DFT results

Q: What does r2SCAN+rVV10 give for Ga₂ZrBr₆ in P2₁/c, No. 14?
A: The first-stage gravimetric bromine release capacity is 22.5 %.